Calculated properties

Q: What does r2SCAN give for La2AgAu3Si4 (P-4m2)?
A: The interband ε2 (3 eV) is 14 and the interband ε2 (5 eV) is 6.7.